Calculated properties

1. gas-phase dissociative electron attachment e⁻ + BMe2(NEtMe) → BMe(NEtMe) + CH3⁻: CCSD(T)//ωB97X-D3(BJ) (remark: not checked against measurements) thermodynamic threshold energy at 0 K 4.27 eV
2. gas-phase dissociative electron attachment e⁻ + TeH(OMe) → TeH⁻ + OCH3: CCSD(T)//ωB97X-D3(BJ) (remark: not checked against measurements) thermodynamic threshold energy at 0 K 0.07 eV
3. gas-phase dissociative ionization e⁻ + Ru(CO)3(thf) → Ru(CO)2(thf)⁺ + CO + 2 e⁻, thf: tetrahydrofuran: PBE0-D3(BJ)//ωB97X-D3(BJ) (remark: not checked against measurements) thermodynamic threshold energy at 0 K 8.11 eV
4. Cl-loss channel forming TiH<sub>2</sub>⁻ in DEA to gaseous TiH<sub>2</sub>Cl: ωB97M-V//ωB97X-D3(BJ) (remark: not checked against measurements; a ground state's spin is unsure) thermodynamic threshold energy at 0 K 4.11 eV
5. gas-phase dissociative ionization e⁻ + AsCl2(NEtMe) → AsCl2⁺ + NEtMe + 2 e⁻: ωB97M-V//ωB97X-D3(BJ) (remark: not checked against measurements) thermodynamic threshold energy at 0 K 11.13 eV
6. gas-phase dissociative ionization e⁻ + MoCl5(OMe2) → MoCl5⁺ + Me2O + 2 e⁻: B2GP-PLYP-D3(BJ)//ωB97X-D3(BJ) (remark: not checked against measurements) thermodynamic threshold energy at 0 K 9.60 eV
7. gas-phase ion-pair formation e⁻ + TiF4(OMe2) → TiF3(OMe2)⁺ + F⁻ + e⁻: r2SCAN-D4//ωB97X-D3(BJ) (remark: not checked against measurements) thermodynamic threshold energy at 0 K 9.13 eV
8. the gas-phase dissociative electron attachment e⁻ + Ru(allyl)Br(CO) → Ru(allyl)(CO) + Br⁻: PBE0-D3(BJ)//ωB97X-D3(BJ) (remark: not checked against measurements) thermodynamic threshold energy at 0 K 0.21 eV
9. dissociative electron capture by TaCl(NH<sub>2</sub>) in the gas phase giving TaCl + NH<sub>2</sub>⁻: r2SCAN-D4//ωB97X-D3(BJ) (remark: not checked against measurements; a ground state's spin is unsure) thermodynamic threshold energy at 0 K 4.26 eV
10. the gas-phase ion-pair formation e⁻ + P(NH2)3 → P(NH2)2⁺ + NH2⁻ + e⁻: CCSD(T)//ωB97X-D3(BJ) (remark: not checked against measurements) thermodynamic threshold energy at 0 K 8.81 eV
11. gas-phase OH⁺ formation via e⁻ + MnO(OH) → MnO + OH⁺ + 2e⁻: r2SCAN-D4//ωB97X-D3(BJ) (remark: not checked against measurements) thermodynamic threshold energy at 0 K 16.42 eV
12. gas-phase dissociative electron attachment e⁻ + InMe2(OPh) → InMe2 + OPh⁻: PBE0-D3(BJ)//ωB97X-D3(BJ) (remark: not checked against measurements) thermodynamic threshold energy at 0 K 0.59 eV
13. the gas-phase dissociative electron attachment e⁻ + Rh(O)H → RhH⁻ + O: r2SCAN-D4//ωB97X-D3(BJ) (remark: not checked against measurements) thermodynamic threshold energy at 0 K 3.25 eV
14. gas-phase dissociative ionization e⁻ + SiF2(SMe) → SiF2⁺ + SMe + 2 e⁻: B2GP-PLYP-D3(BJ)//ωB97X-D3(BJ) (remark: not checked against measurements) thermodynamic threshold energy at 0 K 12.29 eV
15. gas-phase dissociative ionization e⁻ + IrMeF → IrF⁺ + CH3 + 2 e⁻: B2GP-PLYP-D3(BJ)//ωB97X-D3(BJ) (remark: not checked against measurements; a ground state's spin is unsure) thermodynamic threshold energy at 0 K 12.29 eV
16. gas-phase DEA reaction SnCl<sub>3</sub>I + e⁻ → SnCl<sub>2</sub>I + Cl⁻: B2GP-PLYP-D3(BJ)//ωB97X-D3(BJ) (remark: not checked against measurements) thermodynamic threshold energy at 0 K -0.09 eV
17. the gas-phase dissociative ionization e⁻ + AlEt → Al + C2H5⁺ + 2 e⁻: PBE0-D3(BJ)//ωB97X-D3(BJ) (remark: not checked against measurements) thermodynamic threshold energy at 0 K 10.80 eV
18. gas-phase dissociative electron attachment e⁻ + Te(OMe) → Te + OCH3⁻: ωB97M-V//ωB97X-D3(BJ) (remark: not checked against measurements) thermodynamic threshold energy at 0 K 0.61 eV
19. the gas-phase dissociative ionization e⁻ + MoO2(NH2)2 → MoO(NH2)2⁺ + O + 2 e⁻: CCSD(T)//ωB97X-D3(BJ) (remark: not checked against measurements; some of this molecule's thresholds have a large triples correction) thermodynamic threshold energy at 0 K 13.74 eV
20. gas-phase dissociative ionization e⁻ + SeH(iPr) → Se(iPr)⁺ + H + 2 e⁻: CCSD(T)//ωB97X-D3(BJ) (remark: not checked against measurements) thermodynamic threshold energy at 0 K 11.78 eV
21. gas-phase dissociative electron attachment e⁻ + CoCp2 → CoCp + Cp⁻: B2GP-PLYP-D3(BJ)//ωB97X-D3(BJ) (remark: not checked against measurements; a ground state's spin is unsure) thermodynamic threshold energy at 0 K 1.83 eV
22. the gas-phase dissociative electron attachment e⁻ + SnCl(NMe2)2 → SnCl(NMe2) + NMe2⁻: ωB97M-V//ωB97X-D3(BJ) (remark: not checked against measurements) thermodynamic threshold energy at 0 K 0.18 eV
23. Cl-loss channel forming MoCl(NH<sub>2</sub>)⁻ in DEA to gaseous MoCl<sub>2</sub>(NH<sub>2</sub>): B2GP-PLYP-D3(BJ)//ωB97X-D3(BJ) (remark: not checked against measurements; a ground state's spin is unsure) thermodynamic threshold energy at 0 K 3.11 eV
24. dissociative electron capture by CHF<sub>2</sub>CF<sub>2</sub>CH<sub>2</sub>F in the gas phase giving CH<sub>2</sub>FCF<sub>2</sub> + CHF<sub>2</sub>⁻, parent molecule: 1,1,2,2,3-pentafluoropropane: PBE0-D3(BJ)//ωB97X-D3(BJ) (remark: not checked against measurements) thermodynamic threshold energy at 0 K 3.23 eV